CCSD(T)//ωB97X-D3(BJ) gives the gas-phase dissociative ionization e⁻ + SnH2(tBu) → SnH(tBu) + H⁺ + 2 e⁻ (remark: not checked against measurements) a thermochemical threshold energy at 0 K of 15.63 eV.

B2GP-PLYP-D3(BJ)//ωB97X-D3(BJ) predicts that the gas-phase ion-pair formation e⁻ + Mo(PhEt)2 → Mo(PhEt)⁻ + PhEt⁺ + e⁻ (PhEt: ethylbenzene) (remark: not checked against measurements) has a thermochemical threshold energy at 0 K of 12.06 eV.

ωB97M-V//ωB97X-D3(BJ) predicts that the gas-phase ion-pair formation e⁻ + GeH2(SMe2) → GeH2⁻ + Me2S⁺ + e⁻ (remark: not checked against measurements) has a thermochemical threshold energy at 0 K of 8.49 eV.

CCSD(T)//ωB97X-D3(BJ) gives the gas-phase electron-impact dissociative ionization e + OsOCl$_{3}$ → OsCl$_{3}$⁺ + O + 2e (remark: not checked against measurements; some of this molecule's thresholds have a large triples correction) a thermochemical threshold energy at 0 K of 13.97 eV.

CCSD(T)//ωB97X-D3(BJ) gives O atom elimination from TeO$_{2}$Cl upon gas-phase electron capture to leave the TeOCl⁻ anion (remark: not checked against measurements; a ground state's spin is unsure) a thermochemical threshold energy at 0 K of 0.11 eV.

PBE0-D3(BJ)//ωB97X-D3(BJ) gives the gas-phase dissociative electron attachment e⁻ + W(CO)4(CNMe) → W(CO)4⁻ + CNMe (CNMe: methyl isocyanide) (remark: not checked against measurements) a thermochemical threshold energy at 0 K of 0.22 eV.

ωB97M-V//ωB97X-D3(BJ) predicts that the gas-phase dissociative ionization e⁻ + GeMe4 → GeMe3⁺ + CH3 + 2 e⁻ (remark: not checked against measurements) has a thermochemical threshold energy at 0 K of 9.68 eV.

CCSD(T)//ωB97X-D3(BJ) gives the gas-phase dissociative electron attachment e⁻ + GeMe(OH) → GeMe⁻ + OH (remark: not checked against measurements) a thermochemical threshold energy at 0 K of 3.61 eV.

PBE0-D3(BJ)//ωB97X-D3(BJ) predicts that the gas-phase electron-impact dissociative ionization e + MoCl$_{4}$I → MoCl$_{4}$⁺ + I + 2e (remark: not checked against measurements) has a thermochemical threshold energy at 0 K of 9.49 eV.

B2GP-PLYP-D3(BJ)//ωB97X-D3(BJ) predicts that the gas-phase dissociative ionization e⁻ + AsH(vinyl) → As(vinyl) + H⁺ + 2 e⁻ (remark: not checked against measurements) has a thermochemical threshold energy at 0 K of 16.42 eV.

ωB97M-V//ωB97X-D3(BJ) gives the gas-phase ion-pair formation e⁻ + WCl5(OiPr) → WCl4(OiPr)⁺ + Cl⁻ + e⁻ (remark: not checked against measurements) a thermochemical threshold energy at 0 K of 6.55 eV.

ωB97M-V//ωB97X-D3(BJ) gives the electron-induced heterolytic cleavage GeClI$_{2}$ → GeClI⁺ + I⁻ in the gas phase (remark: not checked against measurements) a thermochemical threshold energy at 0 K of 7.33 eV.

ωB97M-V//ωB97X-D3(BJ) gives the gas-phase ion-pair formation e⁻ + Sb(vinyl)Cl2 → Sb(vinyl)Cl⁺ + Cl⁻ + e⁻ (remark: not checked against measurements) a thermochemical threshold energy at 0 K of 7.55 eV.

PBE0-D3(BJ)//ωB97X-D3(BJ) predicts that the gas-phase dissociative electron attachment e⁻ + ZnMe(GeH3) → ZnMe⁻ + GeH3 (remark: not checked against measurements) has a thermochemical threshold energy at 0 K of 2.10 eV.

CCSD(T)//ωB97X-D3(BJ) predicts that the gas-phase dissociative ionization e⁻ + CHFCl2 → CHCl2 + F⁺ + 2 e⁻ has a thermochemical threshold energy at 0 K of 21.95 eV.

PBE0-D3(BJ)//ωB97X-D3(BJ) gives the gas-phase dissociative ionization e⁻ + SiF3(acac) → SiF3 + acac⁺ (rearranged) + 2 e⁻ (acac: acetylacetonato) (remark: not checked against measurements) a thermochemical threshold energy at 0 K of 12.98 eV.

CCSD(T)//ωB97X-D3(BJ) gives the appearance of H⁺ from gaseous SnHBr under electron impact (co-products: SnBr + 2 e⁻) (remark: not checked against measurements) a thermochemical threshold energy at 0 K of 16.10 eV.

ωB97M-V//ωB97X-D3(BJ) predicts that I atom elimination from SnCl$_{2}$I upon gas-phase electron capture to leave the SnCl$_{2}$⁻ anion (remark: not checked against measurements) has a thermochemical threshold energy at 0 K of -0.91 eV.

ωB97M-V//ωB97X-D3(BJ) predicts that the gas-phase dissociative electron attachment e⁻ + Si(SiMe3)F2 → Si(SiMe3)F⁻ + F (remark: not checked against measurements) has a thermochemical threshold energy at 0 K of 4.44 eV.

ωB97M-V//ωB97X-D3(BJ) predicts that the gas-phase dissociative electron attachment e⁻ + SiH2F(NsBu2) → SiHF(NsBu2) + H⁻ (remark: not checked against measurements) has a thermochemical threshold energy at 0 K of 3.30 eV.

r2SCAN-D4//ωB97X-D3(BJ) gives the gas-phase electron-impact dissociative ionization e + TaH$_{2}$F$_{3}$ → TaHF$_{3}$⁺ + H + 2e (remark: not checked against measurements) a thermochemical threshold energy at 0 K of 10.43 eV.

ωB97M-V//ωB97X-D3(BJ) gives the gas-phase dissociative ionization e⁻ + nPrCOOH → CH3CH2CHC(O)OH + H⁺ + 2 e⁻ (parent molecule: butyric acid) a thermochemical threshold energy at 0 K of 17.40 eV.

CCSD(T)//ωB97X-D3(BJ) predicts that the appearance of F⁺ from gaseous GeFCl$_{2}$ under electron impact (co-products: GeCl$_{2}$ + 2 e⁻) (remark: not checked against measurements) has a thermochemical threshold energy at 0 K of 20.50 eV.

B2GP-PLYP-D3(BJ)//ωB97X-D3(BJ) predicts that the gas-phase ion-pair formation e⁻ + SeH(tBu) → Se(tBu)⁺ + H⁻ + e⁻ (remark: not checked against measurements) has a thermochemical threshold energy at 0 K of 10.99 eV.